Calculated properties

At the WC level, HfTiH4 (P4/mmm) (remark: doubtful: it includes the strain energy of another functional's geometry) shows an enthalpy of mixing ΔH_mix from the I4/mmm end members TiH2 and HfH2 of 2.649 meV per atom.